[CAM-B3LYP] scandium hafnium tantalum oxide (ScHfTaO6) (P4_2nm), +1.5% uniaxial strain along [100]: computed minimum direct energy gap = 8.417 eV
[HSE06] Cu-Li compound CuLi (Pm-3m), on the lattice of PdLi (remark: without LO-TO splitting): ω_max(Γ) = 359 1/cm
[HSE06] Y2NO (R-3m), on the lattice of Sc2NO: D(E) averaged from about 0.2 eV below to about 0.2 eV above EF = 0.166 states/eV per atom, average band velocity magnitude at EF = 10.95 10⁵ m/s
[rSCAN] LiCaCO3F (P-6m2): computed band gap Eg = 4.4 eV
[TASK] In4GaAs2Bi3 (R3m), on the lattice of In4GaAs2Sb3: computed band gap Eg = 0.0 eV
[LDA] vanadium telluride (V3Te2) (I4/mmm): volume per atom = 19 Å³/atom
[r²SCAN] dicalcium stannate (Pbam), +1.5% biaxial strain in the (001) plane (remark: without LO-TO splitting): ω_max(Γ) = 609 1/cm
[MACE-MPA-0 (machine-learned potential)] Sr-Mg-Zn-In compound SrMgZnIn2 (I-4m2): volume per atom = 27 Å³/atom